First-principles data

- PtNiGe in Pm, uniaxial [001] strain of +2%: DFT (PBEsol) longest distance from Pt to its first shell of neighbours 3.092 Å, mean transverse strain -0.863 %